When tetragonal PbZrO2Se (P4mm) ((100) biaxial strain, ε = +2%) is calculated with DFT (PBE), the mh* (harmonic average over directions) is 0.631 mₑ, the E_strained − E_unstrained is 6.660 meV/atom and the mean in-plane stress (negative in compression) is 2.677 GPa.

When trigonal ordered AlAs0.75P0.25 (P3m1) is calculated with SevenNet-l3i5+D3(BJ) (machine-learned potential), the lowest zone-center optical phonon frequency (negative if imaginary) is 56.21 cm⁻¹.

When trigonal Sc3InGa2N6 (P3m1) (biaxially strained by -3.6% in the (0001) plane, cell otherwise fixed) is calculated with DFT (PBEsol), the ε(0) is 34.0.

When Al2TeSe (P-6m2) is calculated with DFT-LDA, the calculated E_gap is 0.77 eV.

We ran SevenNet-0 (machine-learned potential) on monoclinic Zr6Al2CO (C2/m) and found that its lowest zone-center optical phonon frequency (negative if imaginary) is 80.82 cm⁻¹.

When TaVC2 (P4/mmm) is calculated with optB88-vdW, the density of states within about 0.2 eV of the Fermi energy is 0.519 states/eV per atom and the average band velocity magnitude at EF is 5.053 10⁵ m/s.

We ran HSE06@PBE on trigonal WMoS3Te (P3m1) and found that its calculated E_gap is 0.58 eV.

When CdV2O6 (C2/m) is calculated with PBEsol+U (remark: doubtful), the mh* (harmonic average over directions) is 3.772 mₑ.

We ran DFT (PBE) on rhombohedral PbSnSeTe (R3m) ((0001) biaxial strain, ε = -1.2%) and found that its E_strained − E_unstrained is 1.832 meV/atom and its mean in-plane stress (negative in compression) is -0.796 GPa.

We ran DFT (PBE) on orthorhombic Hf2ZrTiO8 (Pmm2) (pressurized to 15 GPa) (remark: doubtful: the differences between the cells may be largely numerical noise or rounding) and found that its mh* (harmonic average over directions) is 1.238 mₑ.

We ran PBE0@PBE on orthorhombic AuAlSe2 (Pmn2_1) (remark: doubtful: the k-points may have missed a band edge, or a crossing of bands) and found that its calculated E_gap is 1.65 eV.

We ran DFT (PBEsol) on trigonal Ga5AlP4As2 (P3m1) (+1.6% uniaxial strain parallel to [11-20]) and found that its calculated lowest direct bandgap is 0.718 eV.

When rhombohedral Sc4IrCuZn2 (R-3m) is calculated with optB88-vdW, the density of states within about 0.2 eV of the Fermi energy is 0.575 states/eV per atom.

When orthorhombic VNbO4 (Cmmm) (-3% axial strain along [100] at fixed cross-section) is calculated with DFT (PBEsol), the density of states within about 0.2 eV of the Fermi energy is 0.629 states/eV per atom, the spin polarization near the Fermi level is 84.25 %, the maximum local spin moment is 1.476 Bohr magnetons, the E_strained − E_unstrained is 17.82 meV/atom and the uniaxial stress (tension positive) is -17.17 GPa.

When monoclinic Ga2Al2N3Sb (Pm) (keeping the Ga2Al2N3As lattice) is calculated with DFT (PBEsol), the density of states within about 0.2 eV of the Fermi energy is 0.162 states/eV per atom.

We ran LAK on orthorhombic TiTaNbN3 (Imm2) (+1% uniaxial strain parallel to [010]) and found that its volume per atom is 10.7 A^3/atom.

We ran DFT (PBEsol) on trigonal Ga2NP (P3m1) (+2.4% axial strain along [0001] at fixed cross-section) (remark: without LO-TO splitting) and found that its highest optical phonon frequency at Γ is 537 cm⁻¹.

When ZrMnSn2 (Pmm2) (spins alternating (010) planes) is calculated with DFT (PBEsol), the volume per atom is 20.1 A^3/atom.

When orthorhombic Mn3NiSi2 (Pmc2_1) is calculated with DFT (PBE), the enthalpy of formation is -0.32 eV/atom.

We ran MACE-MPA-0 (machine-learned potential) on trigonal MnCoPd (P3m1) and found that its enthalpy of formation is 0.10 eV/atom.

In experiments on unstrained ZnS (sphalerite, F-43m), the band gap is 3.6 eV. We ran DFT (PBEsol) on hexagonal zinc monosulfide (P6_3mc) (+0.75% uniaxial strain parallel to [0001]) and found that its calculated lowest direct bandgap is 2.058 eV.

We ran DFT-LDA on orthorhombic HgZnSSe (Pmm2) (remark: without LO-TO splitting) and found that its highest optical phonon frequency at Γ is 286 cm⁻¹.

We ran DFT (PBEsol) on tetragonal LaSc2S4I (P4/mmm) (-3% uniaxial strain parallel to [100]) and found that its unit cell dimension c is 10.53 Å, its density is 3.396 g/cm³, its average nearest-neighbor distance ⟨dNN⟩ is 2.572 Å, its shortest Sc–neighbor distance in the first coordination shell is 2.454 Å, its first-shell Sc bond distance (max.) is 2.798 Å and its ⟨ε⊥⟩ is 1.199 %.

When orthorhombic AlCu (Pmmn) (biaxially strained by +3.6% in the (010) plane, cell otherwise fixed) is calculated with DFT (PBE), the density of states within about 0.2 eV of the Fermi energy is 0.294 states/eV per atom, the average band velocity magnitude at EF is 8.364 10⁵ m/s, the E_strained − E_unstrained is 24.30 meV/atom and the mean in-plane stress (negative in compression) is 7.356 GPa.

We ran MACE-MPA-0 (machine-learned potential) on monoclinic Co2Ni2GeSi3 (Pm) and found that its volume per atom is 12.2 A^3/atom.

We ran PET-OMat-S (machine-learned potential) on monoclinic ordered In0.5Al0.5N (C2) and found that its volume per atom is 12.7 A^3/atom.

When antiperovskite Sc3InB (Pm-3m) (at 6 GPa) is calculated with r2SCAN meta-GGA, the density of states within about 0.2 eV of the Fermi energy is 0.882 states/eV per atom.

When Ti2CN (R-3m) (on the lattice of Hf2CN) is calculated with DFT (PBE), the average nearest-neighbor distance ⟨dNN⟩ is 2.289 Å and the Ti-site bond length averaged over the 6 nearest neighbours is 2.297 Å.

We ran PBE+U on BaCoV3O10 (P-1) and found that its magnetic moment is 0.00 Bohr magnetons per atom.

When trigonal ordered Sn0.25Si0.25Ge0.5 (P3m1) (+1.2% uniaxial strain parallel to [11-20]) is calculated with GFN1-xTB (tight binding), the E_strained − E_unstrained is 0.886 meV/atom and the uniaxial stress (tension positive) is 0.874 GPa.

We ran PET-OMat-S (machine-learned potential) on monoclinic ordered W0.8Mo0.2 (C2/m) ((100) biaxial strain, ε = +1.6%) and found that its E_strained − E_unstrained is 12.53 meV/atom and its mean in-plane stress (negative in compression) is 7.615 GPa.

We ran DFT (PBE) on Al4Sb3As (Amm2) and found that its lowest zone-center optical phonon frequency (negative if imaginary) is 50.63 cm⁻¹.